InAl3AsSb3 (P3m1, trigonal) by TASK => mh* (harmonic average over directions) 0.237 mₑ
calcium zirconium oxide (Ca6ZrO8) (Fm-3m, cubic) by DFT (PBEsol) (remark: doubtful) => mh* (harmonic average over directions) 1.382 mₑ
BAl2P2As (P3m1, trigonal) by DFT-LDA => mh* (harmonic average over directions) 0.311 mₑ
BaHN (I4mm, tetragonal) by AM05 => mh* (harmonic average over directions) 0.716 mₑ
KOsF6 (potassium hexafluoroosmate(V)) (R-3m, rhombohedral) by r2SCAN meta-GGA (remark: doubtful) => mh* (harmonic average over directions) 5.776 mₑ
barium titanium oxide (Ba6TiO8) (Fm-3m, cubic) by r2SCAN meta-GGA (remark: doubtful) => mh* (harmonic average over directions) 1.071 mₑ
GaNbO4 (gallium orthoniobate) (I-4m2, tetragonal) by LAK => mh* (harmonic average over directions) 1.433 mₑ
CsRbGeBr3Cl (I4mm) by r2SCAN meta-GGA => mh* (harmonic average over directions) 0.157 mₑ, maximum zone-centre vibrational frequency of the computational cell 157.5 cm^-1
In2S2Te (I41md, tetragonal) by r2SCAN meta-GGA => mh* (harmonic average over directions) 2.206 mₑ, maximum zone-centre vibrational frequency of the computational cell 343.1 cm^-1
Li2CdSnSe2Te2 (C2, monoclinic) by TPSS => mh* (harmonic average over directions) 0.428 mₑ
MgAl2GeN4 (I-42m, tetragonal) by DFT-LDA (remark: doubtful) => mh* (harmonic average over directions) 0.716 mₑ
NaAgHgSiSeTe3 (P1, triclinic) by r2SCAN meta-GGA => mh* (harmonic average over directions) 0.796 mₑ, Voigt–Reuss–Hill shear modulus 8.29 GPa, isotropic Young's modulus in the Voigt–Reuss–Hill (VRH) scheme 22.28 GPa, maximum zone-centre vibrational frequency of the computational cell 410.2 cm^-1, Poisson's ratio (Voigt–Reuss–Hill average) 0.343, isotropic aggregate VP 2.520 km/s
PbHgSSe (P3m1, trigonal) by DFT-LDA => mh* (harmonic average over directions) 0.547 mₑ
Sr2Ca2Zn2P2BiSb (Cm, monoclinic) by r2SCAN meta-GGA => mh* (harmonic average over directions) 0.324 mₑ
ZnSiN2 (zinc silicon nitride) (R-3m, rhombohedral), +2.4% strain along the [0001] axis, no transverse cell relaxation by PBEsol+D3(BJ) => mh* (harmonic average over directions) 0.646 mₑ
CsSr2O6I (R3) by r2SCAN meta-GGA (remark: doubtful) => mh* (harmonic average over directions) 4.942 mₑ
InSbGeSe4 (R3m, rhombohedral) by r²SCAN+rVV10 => mh* (harmonic average over directions) 0.503 mₑ
HfTiN2Br2 (P2/m, monoclinic) by r²SCAN+D3(BJ) => mh* (harmonic average over directions) 1.205 mₑ, maximum zone-centre vibrational frequency of the computational cell 717.1 cm^-1, ΔH_mix relative to TiNBr (R-3m) and HfNBr (R-3m) 15.57 meV/atom
Ga2LuAlS6 (R3) by r²SCAN+SOC => mh* (harmonic average over directions) 1.016 mₑ
rubidium potassium gold arsenide (RbK4AuAs2) (R-3m, rhombohedral) by DFT (PBEsol) (remark: doubtful) => mh* (harmonic average over directions) 0.820 mₑ
BeMgCd2TeSe3 (Cm) by AM05 => mh* (harmonic average over directions) 0.328 mₑ, ΔH_mix relative to BeMgCd2Te4 (P-42m) and BeMgCd2Se4 (P-42m) 13.71 meV/atom
sodium calcium phosphide (NaCaP) (P4/nmm, tetragonal) by rMGGAC (remark: doubtful) => mh* (harmonic average over directions) 0.571 mₑ
HfSi2GeO8 (Cmmm, orthorhombic) by DFT (PBEsol) => mh* (harmonic average over directions) 1.545 mₑ, Voigt–Reuss–Hill shear modulus 145.5 GPa, isotropic Young's modulus in the Voigt–Reuss–Hill (VRH) scheme 366.9 GPa, Poisson's ratio (Voigt–Reuss–Hill average) 0.261, isotropic aggregate VP 8.367 km/s
potassium aluminum niobium oxide (KAl2NbO6) (R3, rhombohedral) by r²SCAN+D3(BJ) (remark: doubtful) => mh* (harmonic average over directions) 3.559 mₑ